Calculated properties

| formula | space group | case | theory | remark | result |
|---|---|---|---|---|---|
| 2D Pb2SeTe (SnS prototype), top Pb+Se, bottom Pb+Te | - | polar input structure, geometry optimized | DFT (PBEsol) | not checked against measurements | effective charge of a metal atom over its polar displacement 5.0 e |
| β-ZrF4(100) plus one ZrF4 formula unit | - | ligand transfer F* + AlCl(CH3)2 → Cl* + AlF(CH3)2, which hands Cl to the added Zr atom (originally bonded to 6 F; already with 1 Cl in place of as many F), surface area of 1.54 nm² per cell | HSE06-D3(BJ)//r2SCAN+rVV10 | r2SCAN+rVV10 missed its lab check on barriers; a lower path may exist; a more strongly bound state lies off this path | overall barrier (largest rise from any state to a later one, desorption included) 1.82 eV |
| hexagonal La2O3 | P-3m1 | pair made of Zr incorporated on the La sublattice and F incorporated on the O sublattice, charge +1, spin 1/2, on the O site with 6 La at a mean 2.73 Å, about C1 symmetry, nucleus: Zr with 5 O at 2.06 to 2.16 Å, part of the defect and with the most spin | PBEsol on HSE06 geometries | not checked against measurements | quadrupole coupling eQVzz/h of ⁹¹Zr -67.2 MHz |
| H_i at the SiO2/Al0.25Ga0.75N interface for both polarities of Al0.25Ga0.75N | - | within amorphous SiO2, 1.5 Å from interface 1 (Al0.25Ga0.75N (0001), metal face, against SiO2), bonding to 1 N for Q = +1 and to 1 Al for Q = -1 | HSE06 hybrid DFT | one site in one model; shallow levels aren't counted; its depth differs with its charge | stable charge with the Fermi level at the VBM of Al0.25Ga0.75N 1 e; stable charge with the Fermi level at the CBM of Al0.25Ga0.75N -1 e |
| isolated Ag adatom on Ru(0001) under 1.5% biaxial tensile strain | - | - | r2SCAN+rVV10 | not checked against measurements; the program warned about an electronic state | hopping diffusion barrier in the easiest direction 0.075 eV |
| titanium nitride TiN | Fm-3m | ordered alloy with copper at a site fraction x = 1/8 on the titanium sublattice, modeled as electrically neutral Ti7CuN8 in a R3m cell | r2SCAN meta-GGA | good to about 1 Å³ | volume change per Cu atom (from the pure host) 1.0 Å³ |
| Pd2Si | P-62m | neutral Pd vacancy | optB86b-vdW on r2SCAN geometries | not checked against measurements | formation energy (against bulk Pd) 1.64 eV |
| Rh cluster with 6 atoms on θ-TaN(0001), the next N sites being fully occupied by NH | - | most stable cluster geometry obtained, surface reaction not included | DFT (PBEsol) | the same calculation in r2SCAN+rVV10 missed its lab check; the intact adatom is only metastable; rests on an intact structure that is metastable against reacting with the surface; an idealized termination | binding energy per atom against isolated adatoms (positive if bound) 1.50 eV; energy to detach one atom as an isolated adatom 2.20 eV |
| WO2Cl2 on Si-terminated tetragonal WSi2(112) in the presence of preadsorbed chlorine (8.0 × 10¹⁴ atoms/cm²) | - | in-plane cell area 1.24 nm² | optB88-vdW//rev-vdW-DF2 | the same calculation in rev-vdW-DF2 missed its lab check on clean surfaces; the surface itself rearranges; the layer rearranges into a higher form than its reference, and a lower one may exist; an adsorbed state may be short-lived; it may split as it lands; the layer has a lower arrangement that the search missed; may include a further rebuilding of the surface | change in adsorption energy from the clean surface (positive if weaker) 2.38 eV |
| clean Pt(111) single-crystal surface | - | ordered monolayer of the thiol C11H25NS (R-SH → RS* + ½ H2, R = 11-aminoundecyl), grafting density 4.28 molecules/nm², 2 per simulation cell | optB88-vdW on rev-vdW-DF2 geometries | this kind of calculation missed its lab check; such changes were mostly too negative; noisy by about 0.05 eV | change in work function on coating -2.46 eV |
| BN | F-43m | Mn on B's site, charge -1, spin 5/2, about Td symmetry, nucleus: Mn with 4 N at 1.86 Å, part of the defect and with the most spin | HSE06 hybrid DFT | transition-metal guests' couplings missed their lab check; the orbital term is left out, and may be large | principal ⁵⁵Mn hyperfine value (smallest in size) -81.9 MHz; principal ⁵⁵Mn hyperfine value (middle in size) -81.9 MHz; principal ⁵⁵Mn hyperfine value (largest in size) -81.9 MHz; core-polarization part of the isotropic ⁵⁵Mn hyperfine coupling -199 MHz |
| a-In–Ga–Zn–O with cation ratio In:Ga:Zn = 4:1:1 | - | O atom (bonded to 4 In and 1 Zn at 2.08 to 2.53 Å), defect-free, melt-quenched sample 5 | r2SCAN with semicore states | such values missed their lab check; a learned potential made the glass | quadrupole coupling C_Q of ¹⁷O -0.95 MHz |
| AlI3 adsorbed on Al-terminated θ-CuAl2(001) precovered with 2.2 acac per nm² | - | 1.83 nm² cell, acac: acetylacetonate | rev-vdW-DF2 | the layer rearranges into a higher form than its reference, and a lower one may exist; the layer has a lower arrangement that the search missed | shortest bond from adsorbate Al to surface Al 2.58 Å; shortest bond from adsorbate I to surface Al 2.84 Å; longest Al-I bond length within the adsorbate 2.67 Å |
| F⁻-induced Nb–O bond scission in the Nb2O5 model cluster NbO(OH)2-ONbO(OH)2 in water | - | microsolvated by 3 extra waters, 1 mol/L etchant, metal binds the entering ligand first | r2SCAN-D4/SMD//B3LYP-D4 | this method missed its lab check; the change with temperature is unreliable; rough, as its top isn't a saddle; the metal has fewer neighbors than in many solids, so may react far more easily than its film; the metal may hold too few waters; ωB97M-V's barriers on metals are below measured ones; forms with a further bridge, which can be much lower, were left out | log10 of the Eyring rate per bond in s⁻¹ (80 °C, 1 mol/L of etchant) 6.6 |
| C-type Y2O3 | - | pair made of an O vacancy and Ge incorporated on the Y sublattice, charge 0, spin 1/2, on the Y site with 6 O at a mean 2.28 Å, about C1 symmetry, nucleus: O with 3 Y at 2.14 to 2.23 Å, 3.0 Å from the atom with the most spin | DD-PBE0 on HSE06 geometries | this charge is never the stable one | isotropic ¹⁷O hyperfine coupling a -30.7 MHz; axial ¹⁷O hyperfine coupling b (A∥ = a + 2b) -5.93 MHz; quadrupole coupling eQVzz/h of ¹⁷O -1.53 MHz; net spin on the atom (in its Voronoi cell) 0.052 electrons |
| an O vacancy near the interface of amorphous Al2O3 on SnO(001) | - | 2.8 Å into the SnO from interface 2, at a site bonded to 4 Sn | HSE06+D3(BJ) | one site in one model; one charge is only metastable; not converged with the cell's size; this method missed its lab check; includes rebonding | vertical level above valence band of SnO (charge +2 to +1) 0.62 eV; relaxation energy after the vertical transition (charge +2 to +1) 0.75 eV; vertical level above valence band of SnO (charge +1 to +2) -0.51 eV; relaxation energy after the vertical transition (charge +1 to +2) 0.38 eV; mass-weighted displacement ΔQ between the charge states (+2/+1) 11.9 amu^½ Å |
| Ca-Si co-doped h-BN-like Al0.75Sc0.25N (2.08% Ca, 2.08% Si of cation sites), constrained to be planar | - | no applied stress, one SQS realization with cell contents Al34Sc12SiCaN48 | DFT (PBEsol) | not checked against measurements | energy relative to the wurtzite phase 85.6 meV per formula unit |
| zinc-blende ZnS(110), with one H2S for each top Zn, a third of them split into SH and H | - | O atom (bonded to Mo; accepting an H bond from S; one of 2 alike) of intact adsorbed MoO2Cl2, coverage 0.82 per nm² | HSE06 ΔSCF on r2SCAN+rVV10 geometries | its lab check passed, but had no case like this; the surface is metastable, as it has a lower form; less sure, as electrons probably drifted into a level that the hole pulls down | core-level O 1s binding energy (from the vacuum level of the adsorbate-free surface, calibrated to one measured line) 535.89 eV |
| TaC | Fm-3m | - | PBEsol + non-self-consistent spin-orbit coupling on rescaled r2SCAN geometries | not checked against measurements | bulk ballistic conductance per area at 300 K (along [10-1]) 1.08 ×10¹⁵ S/m² |
| gas-phase reaction RhHF2 → RhF + HF | - | - | CCSD(T)//PBE0-D3(BJ) | not checked against measurements; a large T1 diagnostic; the program warned about an electronic state | activation enthalpy at 298 K (one step) 80.2 kJ/mol |
| indium phosphide InP | - | pair made of antisite P on the In sublattice and C incorporated on the P sublattice, charge -1, C3v symmetry, local vibrational mode: the 6th highest of 6, mostly of atoms other than the defect's C and P, 2-fold degenerate, in a phonon gap | r2SCAN meta-GGA | its lab check passed, but had no case like this | harmonic wavenumber 188 cm-1 |
| product-side complex on the gas-phase silylation pathway from MoI4 + Si2H6 to Mo(SiH3)I3 + SiH3I | - | on the triplet surface | r2SCAN-D4//ωB97X-D3(BJ) | not checked against measurements | enthalpy at 298 K relative to the separated reactants 25.3 kJ/mol |
| uncovered (111) face of copper | - | surface Cu atom (bonded to 9 Cu, and to 2 Co of the adsorbate; level with the adsorbate-free surface's top heavy atom) beside the adsorbed product of the step CCTBA → CO* + C11H10Co2O5* (CCTBA dissociates at its Co-C bond), adsorbed at a surface density of 1.14 × 10¹⁴ per cm² | PBEsol ΔSCF on r2SCAN+rVV10 geometries | its lab check passed, but had no case like this; the product may have lower forms | core-level Cu 2p3/2 binding energy (from the Fermi level, calibrated to one measured line) 932.65 eV; core-level Cu 2p3/2 binding-energy shift (relative to the substrate's own line) -0.16 eV |
| single Cl adatom on the Rh(100) surface | - | - | r2SCAN+rVV10 | the program warned about an electronic state | distance to the nearest Rh atom (at the easiest hop's saddle) 2.35 Å; height above the clean surface's outermost atom (at the easiest hop's saddle) 1.95 Å; Bader charge (at the easiest hop's saddle) -0.44 e; magnitude of its Hirshfeld spin moment (at the easiest hop's saddle) 0.00 μB |
| bilayer of GaSe-type Ga2SSe (Se-Ga-Ga-S from the bottom) on ZrS2 in AbC AccA stacking | - | registry given bottom first, anions in caps, strained to a shared lattice constant a | r2SCAN+rVV10 | not checked against measurements | valence band maximum relative to the vacuum above (at 0.21 of the way from Γ to K) -6.272 eV; share of the valence band maximum on layer 1 from the bottom 9 %; share of the valence band maximum on layer 2 from the bottom 91 %; conduction band minimum relative to the vacuum above (at M) -5.451 eV; share of the conduction band minimum on layer 1 from the bottom 99 %; share of the conduction band minimum on layer 2 from the bottom 1 % |
| Si3H8* → SiH3SiH2SiH2* + H* on Br-precovered, Si-terminated NbSi2(10-12) (6.5 Br/nm²) | - | in-plane cell area 1.53 nm² | optB88-vdW//rev-vdW-DF2 | the same calculation in rev-vdW-DF2 missed its lab check on clean surfaces' barriers; the surface itself rearranges; the layer rearranges into a higher form than its reference, and a lower one may exist; the barrier may be far too high, as the top wasn't joined to the reactant; getting through the layer probably has a higher barrier; no saddle, as the path falls straight to the products | energy of the proposed path's top relative to the gas-phase reactant 0.13 eV |
| BeTe | F-43m | in tension along [100], other stresses relaxed | DFT (PBEsol) | - | true tensile stress (at 1% tensile strain) 0.78 GPa; true tensile stress (at 2.5% tensile strain) 1.97 GPa; true tensile stress (at 5% tensile strain) 4.01 GPa; true tensile stress (at 7.5% tensile strain) 6.08 GPa; true tensile stress (at 10% tensile strain) 8.14 GPa; true tensile stress (at 12.5% tensile strain) 10.2 GPa |
| amorphous In-Ga mixed oxide with a molar In-to-Ga ratio of 1:1 | - | Ga atom (bonded to 5 O; 3.37 Å from the defect) at an O vacancy holding one H (charge +1; as H on metal; the missing O was bonded to 2 In and 2 Ga; nearest metals Ga at 1.6 Å, In at 2.2 Å, In at 2.3 Å, Ga at 2.6 Å and Ga at 3.6 Å) | LAK on r2SCAN geometries | such values missed their lab check; a learned potential made the glass | quadrupole coupling C_Q of ⁷¹Ga -18.0 MHz |
| gallium arsenide GaAs | - | pair made of an As vacancy and antisite Ga on the As sublattice, charge 0, spin 1/2, about C1 symmetry, nucleus: Ga with 4 Ga at 2.41 to 2.58 Å, part of the defect and with the most spin | PBEsol on HSE06 geometries | - | net spin on the atom (in its Voronoi cell) 0.191 electrons |
| GaF3(01-12) at its sixfold site | - | reaction Ga(Me2amd)2* + F* → Ga vacancy + GaF(Me2amd)2(g) (Me2amd = N,N'-dimethylacetamidinate) at a top Ga atom (originally bonded to 6 F), 2.01 nm² cell | r2SCAN+rVV10 | not checked against measurements; a state may be metastable | desorption energy of the etch product 5.36 eV |
| otherwise bare InN(10-10) | - | reaction GaCl3(g) + NH2* → NH(GaCl2)* + HCl(g) (exchange with a surface group; the two bonds swap partners) at a surface In atom, N-H at a neighbouring site, 1.61 nm² periodic surface cell | r2SCAN+rVV10 | the surface rearranged as it relaxed | length of the new Ga-N bond in the product 1.79 Å |
| wurtzite GaN | P63mc | Ge on Ga's site next to a vacancy of Ga, net spin 1 μB at charge -1 and 0 μB at charge -2 | DD-r2SCAN | from an extrapolated curve; such barriers missed their lab check, and real ones can be far lower | classical capture barrier from the configuration-coordinate curves (hole capture at charge -2) 1.29 eV |